- perovskite SrTiO3 supercell of 4 formula units with 2 Ti replaced by Er and 1 O removed, lowest-energy configuration found, zero stress, space group Pm, pseudocubic axes a ≤ b ≤ c, single-domain response at 0 K and constant strain: GGA-PBEsol (remark: the same calculation in r2SCAN+rVV10 missed its lab check; omits the quantum motion that keeps real SrTiO3 non-polar) differential permittivity along a averaged over fields from −1 to +1 MV/cm 26.0, induced polarization P_ind (1 MV/cm, E ∥ a) 2.21 μC/cm2, ESD at 1 MV/cm along a 1.11 J/cm³
- tmeda adsorbed on Si-terminated NiSi2(111), tmeda: tetramethylethylenediamine: rev-vdW-DF2 nearest-neighbour N_ads–Si_surf distance 2.14 Å, maximum C–N bond distance in the adsorbate 1.50 Å, intramolecular C–C bond length of the adsorbed species 1.53 Å
- bare wurtzite ZnO(10-10), ligand transfer O* + CF4 → O-CF3* + F*, which hands F to a top Zn atom (originally bonded to 3 O), 1.34 nm² cell: r2SCAN+rVV10 Bader charge on the reacting Zn atom in the transition state 1.34 e, Bader charge on the reacting O atom in the transition state -1.14 e, Bader charge on the reacting C atom in the transition state 2.31 e, Bader charge on the reacting F atom in the transition state -0.61 e
- indium monophosphide (InP) in F-43m, CTB on (111), ortho-twin: HSE06 on r2SCAN geometries potential energy offset for electrons across the fault, cation-face side minus anion-face side 0.018 eV
- wurtzite-structure GaN containing 16.7 at.% calcium and 16.7 at.% germanium relative to total cations, zero stress, one Ga32Ca8Ge8N48 special quasirandom structure (SQS), single-domain: r²SCAN (remark: not checked against measurements) C11 272 GPa, C12 118 GPa, C13 96 GPa, C33 277 GPa, C44 73 GPa
- β-trisilicon tetranitride, C_Si-C_Si pair, charge -2, Cs symmetry, local vibrational mode: the 2nd highest of 3 found about its light atoms, in a phonon gap: r²SCAN (remark: further local modes may be missing) mode kinetic energy fraction on N at 1.50 Å from the defect C atom (higher value of 2 such neighbors) 0.15, fraction of the mode's kinetic energy on an N atom 1.50 Å from the defect's C (smaller fraction of 2 such atoms) 0.15, fraction of the mode's kinetic energy on one of the two C atoms of the defect 0.11, modal KE fraction on the other defect C 0.11, mode kinetic energy fraction on N at 1.47 Å from the defect C atom (higher value of 2 such neighbors) 0.10, fraction of the mode's kinetic energy on an N atom 1.47 Å from the defect's C (smaller fraction of 2 such atoms) 0.09
- amorphous form of In2O3, O atom (neighbours In at 2.08 Å (which has 5 O), In at 2.18 Å (6 O), In at 2.20 Å (5 O)), quenched sample no. 1, free of defects, convolved with a 1 eV broadening function, energies calibrated on the observed peak of ZnO: r2SCAN with half a core hole (remark: not checked against measurements; a learned potential made the glass) O K-edge XANES peak height (absolute cross section, peak 1 of 3) 1.17 Mb, σ_peak (O K-edge, 2nd of 3 peaks) 0.76 Mb, O K-edge absorption cross section at the 3rd of 3 peaks 0.45 Mb
- reaction InCl2I(g) → InClI(g) + Cl(g): ωB97M-V//ωB97X-D3(BJ) (remark: not checked against measurements) ΔE_diss(0 K) 3.66 eV
- NH2/TaSi2(10-12) adlayer system with Si termination, supercell area of 1.53 nm²: optB88-vdW//rev-vdW-DF2 (remark: not checked against measurements) ΔEf per adsorbate at 0.7 nm^-2 vs. NH3(g) and H2(g), mean -1.24 eV, ΔEf per adsorbate at 2.0 nm^-2 vs. NH3(g) and H2(g), mean -1.19 eV, ΔEf per adsorbate at 3.9 nm^-2 vs. NH3(g) and H2(g), mean -1.02 eV
- gas-phase reaction As(SH)3 → As(SH)2 + SH: ωB97M-V//PBE0-D3(BJ) (remark: not checked against measurements) bond dissociation energy at 298 K (as an enthalpy) 238.4 kJ/mol, reaction free energy at 298 K and 1 bar 191 kJ/mol, reaction free energy at 500 K and 1 bar 159 kJ/mol, reaction free energy at 700 K and 1 bar 127 kJ/mol
- amorphous indium zinc oxide with an atomic In:Zn ratio of 1:1, O atom (neighbours Zn at 1.92 Å (which has 4 O), In at 2.18 Å (6 O), In at 2.23 Å (5 O), In at 2.38 Å (3 O); 3.76 Å from the defect) at an O vacancy (charge 0; the missing O was bonded to 2 In and 1 Zn; nearest metals In at 1.7 Å, Zn at 2.0 Å, In at 2.2 Å, In at 3.1 Å and Zn at 3.8 Å): r2SCAN with a full core hole (remark: such values missed their lab check; a learned potential made the glass) shift in the O K-edge absorption threshold with respect to the same atom without the defect -0.18 eV, shift in the center of gravity of the O K-edge absorption relative to the same atom without the defect -0.05 eV
- amorphous 4:2:3 indium-gallium-zinc oxide, In atom (bonded to 4 O; to 5 O without the defect; 3.08 Å from the defect) at an O vacancy (charge +2; the missing O was bonded to 2 In and 2 Zn; nearest metals Zn at 2.3 Å, In at 2.5 Å, Zn at 2.6 Å, In at 3.1 Å and In at 3.3 Å): HSE06 on r2SCAN geometries (remark: such values missed their lab check, which had only other elements; a learned potential made the glass) ¹¹⁵In C_Q 379 MHz
- GaN in P63mc, wurtzite structure, under a constant hydrostatic tension of 2 GPa, in tension along [0001], other stresses relaxed, stress and strain counted from the hydrostatic state: r²SCAN lateral strain normal to both the tensile axis and [2-1-10] at 1% elongation -0.2 %, lateral strain normal to both the tensile axis and [2-1-10] at 2.5% elongation -0.4 %, lateral strain normal to both the tensile axis and [2-1-10] at 5% elongation -0.7 %, lateral strain normal to both the tensile axis and [2-1-10] at 7.5% elongation -1.0 %, lateral strain normal to both the tensile axis and [2-1-10] at 10% elongation -1.1 %, lateral strain normal to both the tensile axis and [2-1-10] at 12.5% elongation -1.2 %
- aqueous reaction H3PO4 + Sc(OH)2(OSc(OH)2(H2O))(H2O) → Sc(OH)2(OP(O)(OH)2)(H2O) + Sc(OH)3(H2O), non-ionized species at 1 mol·L⁻¹ in pure water, solvent not modeled explicitly: ωB97M-V/C-PCM//B3LYP-D4 (remark: checked against only a few measurements) reaction free energy at 25 °C -10.4 kJ/mol
- amorphous InGaZnO4 quenched at 270 K/ps, Ga atom (bonded to 5 O; 3.86 Å from the defect) at an O vacancy (charge 0; the missing O was bonded to 2 In and 2 Zn; nearest metals Zn at 1.7 Å, In at 1.9 Å, In at 2.1 Å, Zn at 2.6 Å and Zn at 3.2 Å): HSE06 on r2SCAN geometries (remark: such values missed their lab check; a learned potential made the glass) ⁷¹Ga NMR quadrupolar coupling parameter C_Q -8.5 MHz
- amorphous indium zinc oxide with an atomic In:Zn ratio of 2:1, O atom (bonded to 1 In and 3 Zn; to 2 In and 3 Zn without the defect; 3.25 Å from the defect) at an O vacancy (charge +2; the missing O was bonded to 1 In and 3 Zn; nearest metals Zn at 2.0 Å, Zn at 2.0 Å, Zn at 2.3 Å, In at 2.7 Å and In at 3.3 Å): r²SCAN (remark: such values missed their lab check; a learned potential made the glass) C_Q (e²qQ/h) of ¹⁷O -0.92 MHz, η (EFG) 0.62